First-principles data

amorphous InGaZnO4 with a low mass density of 5.53 g cm⁻³, 10 non-hydroxyl O atoms (those within 4 Å of the defect) at interstitial H (charge -1; as a hydroxyl; nearest metals Ga at 2.4 Å, Ga at 2.5 Å, Zn at 2.5 Å, Zn at 2.7 Å and In at 2.9 Å) / DFT (r2SCAN) (remark: not checked against measurements; a learned potential made the glass; metals trap two of the electrons, and in HSE06 such forms are almost never as stable as charge +1; includes a lasting rearrangement of the glass; without the cell's charged background, about 0.2 eV higher per unit of positive charge) / average initial-state O 1s core-level binding energy shift relative to the same atoms in the defect-free structure: 0.15 eV